formula, space group, system, functional, remark, result
YCu2Zn3, P6/mmm, "Sc dopant on an Y site (Sc(Y)), 1/6 substitution", PET-OMat-S (machine-learned potential), -, ΔE_sub 0.52 eV
Co4InS8, F-43m, "(001) face, slab thickness = 14.4 Å", DFT-r2SCAN, doubtful: it includes the strain energy of another functional's geometry, surface formation energy 0.30 J/m2
Y4CTe2, C2/m, -, DFT-HSE06, "doubtful: the average over energy may be far from the value at the Fermi level itself, and can even change the other way", DOS within ~0.2 eV of E_F 0.359 states/eV per atom
gamma-TiAl, P4/mmm, "Na substituting for Ti, 1 in 16", DFT-r2SCAN, -, lattice constant a 2.832 angstrom; c-axis lattice parameter 4.056 angstrom; mean dopant-site bond length (CN = 12) 2.895 angstrom; change in cell volume per atom 1.306 %